{"formula": "BaTeS2", "sg": "Imm2", "xc": "r2SCAN+rVV10", "average electron effective mass [mₑ]": 1.40}
{"formula": "Cs₂US₃", "sg": "C2/m, No. 12", "xc": "r2SCAN+rVV10", "average electron effective mass [mₑ]": 14.00}
{"formula": "Na₆MnBr₈", "sg": "Fm3̄m, No. 225", "xc": "r2SCAN+U+rVV10", "average electron effective mass [mₑ]": 0.41}
{"formula": "BaMnSiSe4", "sg": "P21/m", "xc": "r2SCAN+rVV10", "average electron effective mass [mₑ]": 1.00}
{"formula": "GaPO₄·H₂O", "sg": "C2/c, No. 15", "xc": "r2SCAN", "average electron effective mass [mₑ]": 0.50}
{"formula": "vanadium pentoxide", "sg": "P2₁/c, No. 14", "xc": "r2SCAN+rVV10", "average electron effective mass [mₑ]": 1.10}
{"formula": "Na₃Ba₃SbAs₂", "sg": "P6̄2m, No. 189", "xc": "r2SCAN+rVV10", "average electron effective mass [mₑ]": 0.40}
{"formula": "tellurium trioxide", "sg": "Pnma, No. 62", "xc": "r2SCAN", "average electron effective mass [mₑ]": 0.66}
{"formula": "palladium disulfide", "sg": "P2₁/c, No. 14", "xc": "r2SCAN+rVV10", "average electron effective mass [mₑ]": 0.62}
{"formula": "KMgMnCl₆", "sg": "C2/c, No. 15", "xc": "r2SCAN+U+rVV10", "average electron effective mass [mₑ]": 12.00}
{"formula": "C₇H₆N₄Zn", "sg": "C2/c, No. 15", "xc": "r2SCAN+rVV10", "average electron effective mass [mₑ]": 2.60}
{"formula": "Na₃NdAc₂Te₆", "sg": "C2/m, No. 12", "xc": "r2SCAN+rVV10", "average electron effective mass [mₑ]": 0.47}
{"formula": "TlAgThSe3", "sg": "Cmcm", "xc": "r2SCAN+rVV10", "average electron effective mass [mₑ]": 0.84}
{"formula": "NaTbP₂S₆", "sg": "P1̄, No. 2", "xc": "r2SCAN", "average electron effective mass [mₑ]": 1.10}
{"formula": "Cs₄ScNp₃S₈", "sg": "R3̄m, No. 166", "xc": "r2SCAN+rVV10", "average electron effective mass [mₑ]": 0.45}
{"formula": "CuPCl", "sg": "R3̄m, No. 166", "xc": "r2SCAN+rVV10", "average electron effective mass [mₑ]": 0.36}